Calculated properties

| compound | symmetry | observed | functional | remark | result |
|---|---|---|---|---|---|
| Si6Sn5Ge | P31m | - | r²SCAN | - | crystallographic density Dx 4.427 g/cm3; average distance from each atom to its closest neighbor 2.470 angstrom; cell length a 7.237 angstrom; cell parameter along the c axis 6.904 angstrom; mean separation ⟨d⟩ between germanium and its 4 closest neighbors 2.490 angstrom; mean separation ⟨d⟩ between tin and its 4 closest neighbors 2.647 angstrom |
| Zn3CdO4 | P-43m | - | PBE | - | crystallographic density Dx 5.796 g/cm3; average distance from each atom to its closest neighbor 2.035 angstrom; cell length a 4.744 angstrom; mean separation ⟨d⟩ between zinc and its 4 closest neighbors 2.012 angstrom; mean separation ⟨d⟩ between cadmium and its 4 closest neighbors 2.192 angstrom |
| HfZrN2 | P4/mmm | - | PBE | - | crystallographic density Dx 10.37 g/cm3; average distance from each atom to its closest neighbor 2.284 angstrom; mean separation ⟨d⟩ between zirconium and its 6 closest neighbors 2.284 angstrom; mean separation ⟨d⟩ between hafnium and its 6 closest neighbors 2.284 angstrom |
| Sn2Si5Ge | P3m1 | - | r²SCAN | - | crystallographic density Dx 3.921 g/cm3; average distance from each atom to its closest neighbor 2.450 angstrom; cell length a 4.057 angstrom; cell parameter along the c axis 13.38 angstrom; mean separation ⟨d⟩ between germanium and its 4 closest neighbors 2.448 angstrom; mean separation ⟨d⟩ between silicon and its 4 closest neighbors 2.482 angstrom |
| GaAl2B3As6 | Cm | - | PBE | - | crystallographic density Dx 4.547 g/cm3; average distance from each atom to its closest neighbor 2.197 angstrom; cell length a 14.11 angstrom; b lattice parameter 3.679 angstrom; cell parameter along the c axis 8.839 angstrom; conventional unit-cell parameter β 105.4 deg |
| Al5InN6 | C2/m | - | PBE | - | crystallographic density Dx 4.989 g/cm3; average distance from each atom to its closest neighbor 2.049 angstrom; cell length a 15.44 angstrom; b lattice parameter 2.959 angstrom; cell parameter along the c axis 5.155 angstrom; conventional unit-cell parameter β 109.4 deg |
| CuNiAl2 | P4/mmm | - | PBE | - | crystallographic density Dx 5.777 g/cm3; average distance from each atom to its closest neighbor 2.543 angstrom; mean separation ⟨d⟩ between nickel and its 8 closest neighbors 2.543 angstrom; mean separation ⟨d⟩ between copper and its 8 closest neighbors 2.543 angstrom |
| GeHfSn4N8 | Pm | - | PBE | - | crystallographic density Dx 6.064 g/cm3; average distance from each atom to its closest neighbor 1.997 angstrom; cell length a 8.620 angstrom; b lattice parameter 3.422 angstrom; cell parameter along the c axis 8.822 angstrom; conventional unit-cell parameter β 118.1 deg |
| Hf8Al3Ga | P422 | - | PBE | - | crystallographic density Dx 10.79 g/cm3; average distance from each atom to its closest neighbor 2.802 angstrom; cell length a 6.793 angstrom; cell parameter along the c axis 5.263 angstrom; mean separation ⟨d⟩ between gallium and its 10 closest neighbors 2.837 angstrom; mean separation ⟨d⟩ between aluminum and its 10 closest neighbors 2.845 angstrom |
| Ag2CO3 | P6_3/mmc | Ag2CO3 (P21/m): density 6077 kg/m³ (298 K) | r²SCAN | - | crystallographic density Dx 5.638 g/cm3; average distance from each atom to its closest neighbor 1.698 angstrom; cell length a 5.142 angstrom; cell parameter along the c axis 7.093 angstrom; mean separation ⟨d⟩ between silver and its 6 closest neighbors 2.509 angstrom |
| Ca2TiGeN4 | I-4 | - | PBEsol | - | crystallographic density Dx 3.884 g/cm3; average distance from each atom to its closest neighbor 2.011 angstrom; cell length a 5.378 angstrom; cell parameter along the c axis 7.588 angstrom; mean separation ⟨d⟩ between germanium and its 4 closest neighbors 1.874 angstrom; mean separation ⟨d⟩ between titanium and its 4 closest neighbors 1.916 angstrom |
| Bi2Sb2Se3S3 | Cm | - | PBE+D3(BJ) | - | crystallographic density Dx 6.316 g/cm3; average distance from each atom to its closest neighbor 2.739 angstrom; cell length a 18.86 angstrom; b lattice parameter 4.009 angstrom; cell parameter along the c axis 6.963 angstrom; conventional unit-cell parameter β 96.68 deg |
| Sr3Zr2SnO9 | Cmmm | - | r²SCAN | - | crystallographic density Dx 5.609 g/cm3; average distance from each atom to its closest neighbor 2.207 angstrom; cell length a 5.816 angstrom; b lattice parameter 17.45 angstrom; cell parameter along the c axis 4.130 angstrom; mean separation ⟨d⟩ between strontium and its 12 closest neighbors 2.913 angstrom |
| Mn6ZnGaN2 | Fm-3m | - | LDA | - | crystallographic density Dx 8.148 g/cm3; average distance from each atom to its closest neighbor 1.997 angstrom; cell length a 7.378 angstrom; mean separation ⟨d⟩ between gallium and its 12 closest neighbors 2.609 angstrom; mean separation ⟨d⟩ between zinc and its 12 closest neighbors 2.609 angstrom |
| InAl3As3Sb | Cm | - | r²SCAN | - | crystallographic density Dx 4.370 g/cm3; average distance from each atom to its closest neighbor 2.501 angstrom; cell length a 13.87 angstrom; b lattice parameter 4.174 angstrom; cell parameter along the c axis 7.230 angstrom; conventional unit-cell parameter β 100.0 deg |
| InGa5AsSb5 | Cm | - | r²SCAN | - | crystallographic density Dx 5.517 g/cm3; average distance from each atom to its closest neighbor 2.609 angstrom; cell length a 18.84 angstrom; b lattice parameter 4.337 angstrom; cell parameter along the c axis 8.687 angstrom; conventional unit-cell parameter β 103.3 deg |
| Bi4S4BrCl3 | Pm | - | PBE+D3(BJ) | - | crystallographic density Dx 6.198 g/cm3; average distance from each atom to its closest neighbor 2.738 angstrom; cell length a 7.927 angstrom; b lattice parameter 4.005 angstrom; cell parameter along the c axis 9.709 angstrom; conventional unit-cell parameter β 90.43 deg |
| ScLa2FeO6 | R-3 | - | PBEsol | not the ground state; doubtful | crystallographic density Dx 6.309 g/cm3; average distance from each atom to its closest neighbor 2.086 angstrom; cell length a 5.661 angstrom; cell parameter along the c axis 13.50 angstrom |
| Cs2SnI3Cl3 | Fmm2 | - | PBE | - | crystallographic density Dx 3.783 g/cm3; average distance from each atom to its closest neighbor 2.968 angstrom; cell length a 11.36 angstrom; b lattice parameter 11.52 angstrom; cell parameter along the c axis 11.70 angstrom; ⟨dNN⟩ for I 2.885 angstrom |
| Al4GaP4Sb | Cm | - | PBE | - | crystallographic density Dx 3.128 g/cm3; average distance from each atom to its closest neighbor 2.411 angstrom; cell length a 20.77 angstrom; b lattice parameter 3.992 angstrom; cell parameter along the c axis 5.630 angstrom; conventional unit-cell parameter β 105.7 deg |
| Cd2HfTiO6 | R3 | - | PBEsol | - | crystallographic density Dx 7.649 g/cm3; average distance from each atom to its closest neighbor 2.019 angstrom; cell length a 5.435 angstrom; cell parameter along the c axis 13.93 angstrom; mean separation ⟨d⟩ between hafnium and its 6 closest neighbors 2.079 angstrom; mean separation ⟨d⟩ between titanium and its 6 closest neighbors 1.978 angstrom |
| SnCa2ZnHf4O12 | Immm | - | PBEsol | - | crystallographic density Dx 7.761 g/cm3; average distance from each atom to its closest neighbor 2.112 angstrom; cell length a 7.929 angstrom; b lattice parameter 7.931 angstrom; cell parameter along the c axis 7.963 angstrom; mean separation ⟨d⟩ between zinc and its 4 closest neighbors 2.062 angstrom |
| ZnCdTiSnO6 | R3 | - | PBEsol | - | crystallographic density Dx 6.323 g/cm3; average distance from each atom to its closest neighbor 1.980 angstrom; cell length a 5.291 angstrom; cell parameter along the c axis 14.31 angstrom; mean separation ⟨d⟩ between cadmium and its 6 closest neighbors 2.300 angstrom; mean separation ⟨d⟩ between zinc and its 6 closest neighbors 2.177 angstrom |
| Th2Cd | I4/mcm | - | r²SCAN | - | crystallographic density Dx 10.71 g/cm3; average distance from each atom to its closest neighbor 3.159 angstrom; mean separation ⟨d⟩ between cadmium and its 10 closest neighbors 3.228 angstrom |
| In2GaAlP4 | Cm | - | PBEsol | - | crystallographic density Dx 4.122 g/cm3; average distance from each atom to its closest neighbor 2.404 angstrom; cell length a 13.26 angstrom; b lattice parameter 4.001 angstrom; cell parameter along the c axis 6.942 angstrom; conventional unit-cell parameter β 99.91 deg |
| Hf2GeSiO8 | I-4 | - | PBE | - | crystallographic density Dx 7.837 g/cm3; average distance from each atom to its closest neighbor 1.808 angstrom; cell length a 4.841 angstrom; cell parameter along the c axis 10.59 angstrom; mean separation ⟨d⟩ between hafnium and its 8 closest neighbors 2.212 angstrom |
| RbKAl2F8 | Cmmm | - | PBEsol | - | crystallographic density Dx 3.377 g/cm3; average distance from each atom to its closest neighbor 1.986 angstrom; cell length a 7.213 angstrom; b lattice parameter 7.214 angstrom; cell parameter along the c axis 6.247 angstrom; mean separation ⟨d⟩ between potassium and its 8 closest neighbors 2.881 angstrom |
| TiV2NbSi4 | Pmm2 | - | PBEsol | - | crystallographic density Dx 5.235 g/cm3; average distance from each atom to its closest neighbor 2.564 angstrom; mean separation ⟨d⟩ between niobium and its 12 closest neighbors 2.754 angstrom |
| Ta3Hf5Si8 | Pmm2 | - | PBE | - | crystallographic density Dx 10.03 g/cm3; average distance from each atom to its closest neighbor 2.647 angstrom; cell length a 3.765 angstrom; b lattice parameter 7.432 angstrom; cell parameter along the c axis 9.825 angstrom; mean separation ⟨d⟩ between hafnium and its 12 closest neighbors 2.989 angstrom |
| MgZn3O4 | Pm-3m | - | PBE | - | crystallographic density Dx 5.889 g/cm3; average distance from each atom to its closest neighbor 2.156 angstrom; cell length a 4.313 angstrom; mean separation ⟨d⟩ between magnesium and its 6 closest neighbors 2.156 angstrom; mean separation ⟨d⟩ between zinc and its 6 closest neighbors 2.156 angstrom |
| CsPbBrCl2 | P4/mmm | - | r²SCAN | - | crystallographic density Dx 4.254 g/cm3; average distance from each atom to its closest neighbor 3.099 angstrom; cell length a 5.672 angstrom; cell parameter along the c axis 5.957 angstrom; mean separation ⟨d⟩ between chlorine and its 2 closest neighbors 2.836 angstrom; mean separation ⟨d⟩ between bromine and its 2 closest neighbors 2.978 angstrom |
| NbV2MoO6 | R3 | - | PBEsol | doubtful | crystallographic density Dx 6.237 g/cm3; average distance from each atom to its closest neighbor 2.005 angstrom; cell length a 4.839 angstrom; cell parameter along the c axis 15.23 angstrom; mean separation ⟨d⟩ between vanadium and its 6 closest neighbors 2.043 angstrom; mean separation ⟨d⟩ between niobium and its 6 closest neighbors 2.042 angstrom |